Task: estimate the DFT (r2SCAN) result for Ni_Co (site 2 of 4) in Pt2Co7Mn3 (Pm, #6) (substituted fraction x = 1/14).
Answer: N(E) within ~0.4 eV of E_F 0.866 states/eV per atom, degree of spin polarisation around E_F -38.79 %, net spin magnetization integrated over the cell 44.62 Bohr magnetons and maximum atom-resolved spin moment 3.441 Bohr magnetons

Task: estimate the DFT-PBEsol result for Ti substituting for Nb in NbCuIn2 (P4/mmm) (1 in 8).
Answer: N(E) within ~0.4 eV of E_F 0.319 states/eV per atom

Q: What does hybrid DFT (HSE06) give for Sn_Mg (14-fold site) in AlPdMg5 (P4/mmm, #123) (substituted fraction x = 1/20)?
A: The N(E) within ~0.4 eV of E_F is 0.292 states/eV per atom.

Q: What does hybrid DFT (HSE06) give for Gd_Bi in Bi2O2Te (I4/mmm, #139) (substituted fraction x = 1/10)?
A: The N(E) within ~0.4 eV of E_F is 0.011 states/eV per atom, the net spin magnetization integrated over the cell is 7 Bohr magnetons and the maximum atom-resolved spin moment is 6.950 Bohr magnetons.

Task: estimate the DFT-PBEsol result for Au_Fe in Pt4Fe (R-3m, #166) (substituted fraction x = 1/7).
Answer: N(E) within ~0.4 eV of E_F 1.145 states/eV per atom, degree of spin polarisation around E_F -5.33 %, net spin magnetization integrated over the cell 21.97 Bohr magnetons and maximum atom-resolved spin moment 2.985 Bohr magnetons

Q: What does DFT-PBEsol give for Zn3Nb (P-6m2, #187)?
A: The N(E) within ~0.4 eV of E_F is 0.560 states/eV per atom.

Q: What does DFT (r2SCAN) give for Ga_Al (site 4 of 4) in Al9Ag2Ti (P4/mmm, #123) (dopant: Ga, 11.1%)?
A: The N(E) within ~0.4 eV of E_F is 0.392 states/eV per atom.

Q: What does DFT-PBEsol give for v_Ge^{×} in WVGeSi3 (Amm2, #38) (supercell size: 36 atoms)?
A: The N(E) within ~0.4 eV of E_F is 0.438 states/eV per atom.

Q: What does rev-vdW-DF2 give for Fe substituting for Au in A15 V3Au (Pm-3n) (1 in 8)?
A: The N(E) within ~0.4 eV of E_F is 1.363 states/eV per atom.

Task: estimate the DFT (r2SCAN) result for O_i^{×} in Bi3GaAg3S8 (R-3m, #166) (supercell size: 30 atoms).
Answer: N(E) within ~0.4 eV of E_F 0.272 states/eV per atom

Q: What does v2-sregTM give for Al_Cu^{×} (next to 3 Ag and 9 Cu) in Al3Cu2Ag3 (P3m1, #156) (supercell size: 32 atoms)?
A: The N(E) within ~0.4 eV of E_F is 0.308 states/eV per atom.

Q: What does DFT (LDA) give for ordered YPt2In0.5Ga0.5 (P-3m1, #164)?
A: The N(E) within ~0.4 eV of E_F is 0.471 states/eV per atom.

Q: What does hybrid DFT (HSE06) give for Mo4VTi7Zr4 (I4/mmm, #139) (middle impurity pair)?
A: The N(E) within ~0.4 eV of E_F is 1.021 states/eV per atom.

Q: What does hybrid DFT (HSE06) give for Si substituting for Ga (9-fold site) in Nb5Ga4 (P63/mcm) (1 in 16)?
A: The N(E) within ~0.4 eV of E_F is 0.333 states/eV per atom.

Q: What does DFT (r2SCAN) give for a vanadium substitutional on hafnium (11-fold site) in Al2NbHf3 (P-3m1, #164) (substituted fraction x = 1/18)?
A: The N(E) within ~0.4 eV of E_F is 0.739 states/eV per atom.

Q: What does DFT (r2SCAN) give for Al_Co^{×} (site 3 of 3) in Al6Co5Fe (Cmmm, #65) (supercell size: 36 atoms)?
A: The N(E) within ~0.4 eV of E_F is 0.312 states/eV per atom.

Task: estimate the hybrid DFT (HSE06) result for a neutral Ge vacancy in RhAl6Ge2 (P31m) (54-atom cell).
Answer: N(E) within ~0.4 eV of E_F 0.206 states/eV per atom

Task: estimate the SG4 result for In2Ba3As3P (Cm, #8).
Answer: N(E) within ~0.4 eV of E_F 0.111 states/eV per atom

Task: estimate the hybrid DFT (HSE06) result for Zr_i^{×} in Pt2Zr2Sr (I4/mmm, #139) (supercell size: 25 atoms) (remark: doubtful: the average over energy may be far from the value at the Fermi level itself, and can even change the other way).
Answer: N(E) within ~0.4 eV of E_F 0.482 states/eV per atom

Task: estimate the DFT (r2SCAN) result for a two-dimensional crystal of WTaS3Te.
Answer: N(E) within ~0.4 eV of E_F 0.474 states/eV per atom

Q: What does DFT (LDA) give for SnPtCa (P31m, #157)?
A: The N(E) within ~0.4 eV of E_F is 0.492 states/eV per atom.

When Pd3Fe (Pm-3m) is measured, the ordered moment is 3 μB (for Fe, atomically ordered, neutron diffraction).
Q: What does DFT (LDA) give for L12 Pd3Fe (Pm-3m, #221)?
A: The N(E) within ~0.4 eV of E_F is 1.073 states/eV per atom, the degree of spin polarisation around E_F is -52.57 % and the maximum atom-resolved spin moment is 3.197 Bohr magnetons.

Task: estimate the TM result for Sr2AlTe4 (P21/m).
Answer: N(E) within ~0.4 eV of E_F 0.080 states/eV per atom

Task: estimate the DFT (r2SCAN) result for V_Fe^{×} in Ir5Fe (Cmmm, #65) (supercell size: 48 atoms).
Answer: N(E) within ~0.4 eV of E_F 0.932 states/eV per atom, degree of spin polarisation around E_F 1.41 %, net spin magnetization integrated over the cell 3.676 Bohr magnetons and maximum atom-resolved spin moment 3.265 Bohr magnetons

Task: estimate the DFT-PBEsol result for RhCo4Cr2V (I4/mmm, #139).
Answer: N(E) within ~0.4 eV of E_F 1.222 states/eV per atom, degree of spin polarisation around E_F 10.20 %, maximum atom-resolved spin moment 0.367 Bohr magnetons and mixing enthalpy with respect to I4/mmm VCr2Rh5 and I4/mmm VCr2Co5 6.514 meV atom⁻¹

Task: estimate the DFT-PBEsol result for W_Co (12-fold site) in Al5Co2 (P6_3/mmc, #194) (substituted fraction x = 1/8).
Answer: N(E) within ~0.4 eV of E_F 0.390 states/eV per atom

Q: What does hybrid DFT (HSE06) give for SnZn5Ti2 (Pbam, #55)?
A: The N(E) within ~0.4 eV of E_F is 0.336 states/eV per atom.

Q: What does DFT-PBEsol give for TaNbWAl9 (Fmm2)?
A: The N(E) within ~0.4 eV of E_F is 0.327 states/eV per atom.

Q: What does N12 give for Cd_Ag (10-fold site) in Zn3Ag9La (P-1, #2) (substituted fraction x = 1/18)?
A: The N(E) within ~0.4 eV of E_F is 0.434 states/eV per atom.

Q: What does hybrid DFT (HSE06) give for As substituting for Sb in Hf6GaSb2 (P-62m) (1 in 6)?
A: The N(E) within ~0.4 eV of E_F is 0.281 states/eV per atom.

Q: What does DFT (r2SCAN) give for Pb_Ti (site 2 of 4) in Cr3Ti4N7 (I4mm, #107) (dopant: Pb, 25%) (remark: not the ground state)?
A: The N(E) within ~0.4 eV of E_F is 0.260 states/eV per atom, the degree of spin polarisation around E_F is 2.98 %, the net spin magnetization integrated over the cell is 8.004 Bohr magnetons and the maximum atom-resolved spin moment is 2.723 Bohr magnetons.

Q: What does hybrid DFT (HSE06) give for AlNiPd4P (P4/mmm, #123)?
A: The N(E) within ~0.4 eV of E_F is 0.140 states/eV per atom.